DFT results

| Compound | Symmetry | Method | Remark | Result |
|---|---|---|---|---|
| LuCuZn2Te4 | R3m, No. 160 | an optimally tuned hybrid (PBE-based, with a spin-orbit correction) | - | theoretical direct–fundamental bandgap difference (optimally tuned hybrid functional) 0.86 eV |
| Na2As | I4/mcm, No. 140 | r2SCAN | - | absolute reflectance anisotropy between polarizations at 555 nm 67 points |
| Ag2Ni4Mn3Fe(PO4)6 | C2 | r2SCAN+U | the magnetic order is undecided | largest local moment 4.29 μ_B; magnetization 0.24 T; energy of the lowest non-ferromagnetic order relative to the ferromagnetic state -6 meV per magnetic atom |
| NaSmRhTaO6 | P21/m, No. 11 | HSE06 | 4f levels left out | theoretical smallest valence-to-conduction band separation at the same k-point 2.51 eV |
| NaInSe2 | R-3m, No. 166 | r2SCAN, of the electrons alone, at long wavelengths | - | birefringence Δn 0.393; RI 2.545 |
| ZnSi3As2 | P-3m1, No. 164 | r2SCAN+rVV10 | - | heat of formation -0.03 eV per atom |
| Ga4GeSb2Se | I-42m, No. 121 | r2SCAN+rVV10 | - | magnetic moment per atom 0.00 μB/atom |
| As2Te2O9 | R-3c, No. 167 | r2SCAN | - | shear modulus G 46 GPa; E 122 GPa |